Calculated properties

1. Mg₂PdF₈ (1 1 1̄) (C2/m), outermost layer F, subsurface F: r2SCAN calculated gap at face 1.77 eV
2. AgB₂S₄O₁₆ (1 1 0) (P1̄), outermost layer O, subsurface half a plane of O, S (out of SO), O (out of SO), half a plane of O, O, B, S, O and O: r2SCAN calculated gap at face 0.45 eV